Simulation summary

[MACE-MPA-0 (machine-learned potential)] Al3 As4 Ga1 (No. 215): energy of mixing from AlAs and GaAs in the F-43m structure = -1.957 meV/atom
[MACE-MPA-0 (machine-learned potential)] luzonite AlGa3As4 (No. 215): energy of mixing from AlAs and GaAs in the F-43m structure = -1.264 meV/atom
[PBE] CuAu-I AlGaAs2: energy of mixing from AlAs and GaAs in the F-43m structure = 3.616 meV/atom